[DFT-PBEsol] NiCu2Si in I-4m2, neutral vacancy on the Ni sublattice, 32-site supercell, all Δμ = 0 relative to the elemental phases: defect formation energy = 1.26 eV
[DFT-PBEsol] Sc2SbS in Pnma, (001) surface, 13.1 Å film: calculated E_gap = 0.00 eV
[DFT (r2SCAN)] MgCd4Te5 in R3m: cell volume per atom = 35.0 Å³/atom
[r2SCAN+rVV10] Sc25Cd2N27 in R-3m, long dopant–dopant distance (remark: doubtful: it includes the strain energy of another functional's geometry): pair interaction energy E_int (negative values indicate attraction) = 0.007 eV
[HSE12] La4InTe3 in I4/mmm, (100) face, 16.0 Å thick layer: calculated E_gap = 0.00 eV
[rMS-RPBEl] CuBC4N4 in P-43m, Nb substituting for Cu, 1 in 4 (remark: doubtful: it includes the strain energy of another functional's geometry): substitutional energy = 1.17 eV
[DFT (r2SCAN)] CdIn4P4Se in R3m, (11-20) surface, 6.3 Å film: mean nearest-neighbour distance = 2.527 Å, geometric slab thickness excluding atomic radii = 4.623 Å, minimum atomic pair distance r_min = 2.478 Å
[DFT-PBEsol] ordered KTa0.75Nb0.25O3 in Im-3m, neutral vacancy on the O sublattice (next to 1 Nb and 1 Ta), 40-atom supercell (remark: doubtful: the moment doesn't fit the electron count, so bands are partly filled on this k-mesh): calculated maximum bandgap in the neighbourhood of the Fermi energy = 1.584 eV, calculated E_LUMO − E_HOMO = 0.000 eV
[DFT (r2SCAN)] MgFe3O5 in Cmcm (remark: not the ground state): density = 5.101 g/cm^3, mean nearest-neighbour distance = 2.009 Å, lattice parameter a = 2.886 Å, b lattice parameter = 9.775 Å, cell length c = 12.55 Å, average distance from Mg to its 6 nearest neighbors = 2.157 Å
[DFT (LDA)] CaMgSi2P4 in I-4: effective mass of electrons = 0.29 m0
[PET-OMat-S (machine-learned potential)] HfSc5Rh4In6 in Amm2: cell volume per atom = 20.1 Å³/atom
[WC] Ag4AlGa in P321 (remark: doubtful: it includes the strain energy of another functional's geometry): formation energy referenced to the P-62m phases of Ag2Al and Ag2Ga = -1.076 meV per atom
[DFT-PBEsol] In2Cu2Sn in C2/c, (001) face, 5.7 Å thick layer: work function φ = 4.33 eV
[DFT (r2SCAN)] BaZnGe3 in I4mm, Au substituting for Zn, 1/5 substitution: mean density of states in a window of roughly ±0.4 eV centred on E_F = 0.291 states/eV per atom
[r2SCAN+SOC] Sc2Pt2Ga in Immm, (100) surface, 6.3 Å film (remark: doubtful: it includes the strain energy of another functional's geometry): surface energy γ = 1.65 J/m²
[PET-OMAD-S (machine-learned potential)] TaWAs2 in Amm2: polycrystalline transverse sound velocity = 2.367 km/s, Debye characteristic temperature from elastic data = 312.3 K
[DFT-PBEsol] Ca2LaNi in P4mm, (110) face, 7.5 Å thick layer: surface energy γ = 0.67 J/m²
[DFT-PBEsol] Sc4Rh8Zn2InGe in C2/m: ΔE_f = -0.84 eV atom⁻¹
[DFT-PBEsol] TaNbMoP3 in Cm: frequency of the lowest Γ-point optical mode (negative values denote imaginary frequencies) = 139.6 cm⁻¹
[DFT-PBEsol] RbBC4N4 in I4_1/a, Si substituting for B, 1/4 substitution: net spin magnetic moment per cell = 1 μ_B, highest spin magnetic moment among all atomic sites = 0.112 μ_B
[DFT-PBEsol] YAgSSe in R-3m: ΔE_f = -1.27 eV atom⁻¹
[DFT-PBEsol] HfRh6SiP3 in P-6: mean density of states in a window of roughly ±0.4 eV centred on E_F = 0.456 states/eV per atom, C11 = 354.1 GPa, C12 = 149.7 GPa, C13 = 166.0 GPa, C33 = 254.4 GPa, C44 = -8.19 GPa
[DFT-PBEsol] MnAu4Al2 in I4/mmm, Mg substituting for Mn, 1/4 substitution: mean density of states in a window of roughly ±0.4 eV centred on E_F = 0.393 states/eV per atom, spin polarization around the Fermi energy = -6.09 %, net spin magnetic moment per cell = 3.693 μ_B, highest spin magnetic moment among all atomic sites = 3.646 μ_B
[r2SCAN+rVV10] Ni3N in P6322, Cu substituting for Ni, 1 in 18: mean density of states in a window of roughly ±0.4 eV centred on E_F = 0.577 states/eV per atom
[BEEF-vdW] RuIr in I4_1/amd, Au substituting for Ir, 1/16 substitution: mean density of states in a window of roughly ±0.4 eV centred on E_F = 1.061 states/eV per atom
[hybrid DFT (HSE06)] La3Ga6SiGe5 in R3: calculated E_gap = 0.00 eV
[hybrid DFT (HSE06)] LiLuPdGe in F-43m, Zr substituting for Lu, 1/8 substitution (remark: doubtful: it includes the strain energy of another functional's geometry): substitutional energy = 0.97 eV
[hybrid DFT (HSE06)] Nb3In in P4/mmm: mean density of states in a window of roughly ±0.4 eV centred on E_F = 0.473 states/eV per atom
[DFT (r2SCAN)] FeCo4Pt in P6/mmm, (10-10) face, 10.4 Å thick layer: work function φ = 4.33 eV
[hybrid DFT (HSE06)] LaPtSbO6 in P312, (11-20) face, 5.3 Å thick layer: surface energy γ = 1.41 J/m²
[PET-OMat-S (machine-learned potential)] Co4NiPtAl6 in C2/m: cell volume per atom = 12.3 Å³/atom
[DFT (r2SCAN)] La3Sb2S in P-3m1: lattice parameter a = 4.491 Å, cell length c = 10.93 Å, density = 6.022 g/cm^3, mean nearest-neighbour distance = 3.141 Å, minimum atomic pair distance r_min = 3.060 Å